orthorhombic Sr$_{5}$Ge$_{2}$P$_{6}$ [Pbam] / r2SCAN+rVV10 shifted to the HSE06 gap / theoretical onset above band gap 0.40 eV / onset of direct absorption at 10 per μm 2.39 eV / direct absorption at 589 nm 8.3 per μm / efficiency of an ideal solar cell 0.5 μm thick by direct absorption 16.9 %
rhombohedral Ca$_{3}$Ag$_{7}$Zn$_{2}$ [R-3m] / r²SCAN / elastic constant (C11) 86.8 GPa / elastic constant (C12) 56.9 GPa / elastic constant (C13) 55.5 GPa / elastic constant (C33) 103 GPa / elastic constant (C44) 22.2 GPa / elastic constant (C14) 6.2 GPa
BaAc2MnS5 [I4/mcm] / r2SCAN+rVV10 / electron density of states mass 0.54 m_e / effective density of conduction states at 300 K 9.8e+18 per cm³ / distance to the next conduction band of its spin 0.15 eV / hole mass 2.8 m_e / hole density of states mass 6.8 m_e / effective density of valence states at 300 K 4.5e+20 per cm³
rhombohedral FePd$_{3}$ [R-3m] / r²SCAN / field gradient Vzz (Fe) -2.03 ×10²¹ V/m² / field gradient's asymmetry (Fe) 0.00
monoclinic Ti$_{2}$Co$_{2}$BiSb [Pm] / r²SCAN / electrons per atom (filled shells, Bi 6p) 3.7 / band centre from the valence band top (filled shells, Bi 6p) -3.32 eV / electrons per atom (filled shells, Sb 5s) 1.5 / band centre from the valence band top (filled shells, Sb 5s) -10.01 eV / electrons per atom (filled shells, Sb 5p) 3.8 / band centre from the valence band top (filled shells, Sb 5p) -3.52 eV
monoclinic ZnInGaTe$_{2}$Se$_{2}$ [C2] / HSE06 / theoretical band gap 1.8 eV
orthorhombic RbDyMgTe$_{3}$ [Cmcm] / r2SCAN+rVV10 shifted to the HSE06 gap / refractive index at 589 nm (along a) 2.81 / refractive index at 589 nm (along b) 2.54 / refractive index at 589 nm (along c) 2.70
cubic ZrNbW$_{4}$ [F-43m] / r²SCAN / plasma frequency 4.90 eV / rms Fermi velocity 6.13 ×10⁵ m/s / resistivity times mean free path 13.1 ×10⁻¹⁶ Ω m²